Simulation summary

According to r2SCAN, Ag<sub>2</sub>Au<sub>2</sub>Zn<sub>7</sub> [Imm2, No. 44] has an imaginary part of the interband dielectric function at 0.5 eV of 81, an imaginary part of the interband dielectric function at 0.75 eV of 42, an imaginary part of the interband dielectric function at 1 eV of 34, an imaginary part of the interband dielectric function at 1.25 eV of 29, an imaginary part of the interband dielectric function at 1.5 eV of 30 and an imaginary part of the interband dielectric function at 2 eV of 23.